When silicon nitride (Si3N4) (P63/m, No. 176) (beta-Si3N4 lattice, one-dimensional strain perpendicular to the (0001) planes, laterally clamped) is calculated with r2SCAN meta-GGA, the true stress σ at a tensile strain of 36% is 60.6 GPa. We ran DFT (PBEsol) on cobalt aluminide (CoAl) (Pm-3m, No. 221) (under uniaxial tension along [111], all other stress components relaxed) and found that its true stress σ at a tensile strain of 30% is 29.1 GPa and its true stress σ at a tensile strain of 32.5% is 28.5 GPa.